Computed values

## CCCO on the (211) surface of rhodium
RPBE//rev-vdW-DF2 results
remark: the same calculation in rev-vdW-DF2 missed its lab check
ΔEf (vs. CH4(g), H2O(g), H2(g)): 4.82 eV

## CH3C(C)C(CC)CHCHCC on the (0001) surface of ruthenium
optB88-vdW//rev-vdW-DF2 results
remark: the same calculation in rev-vdW-DF2 missed its lab check
formation energy relative to CH4(g) and H2(g): 10.66 eV

## CH3C(CH3)N on the (111) surface of molybdenum
optB88-vdW//rev-vdW-DF2 results
remark: the same calculation in rev-vdW-DF2 missed its lab check
ΔEf (vs. CH4(g), NH3(g), H2(g)): 1.17 eV

## missing Si atom near the interface of SiO2 with Si(001) (model 3), site coordinated to 4 Si in the Si layer, 3.3 Å from interface 2, Fermi level at the top of the Si valence band, with respect to elemental Si
HSE06 results
remark: one site in one model; a nearby site is lower; a lower state of another sort isn't counted; includes a wider rearrangement of the stack; the defect moves or rebonds away from this site; not checked against measurements
ΔHf (q = 0): 3.35 eV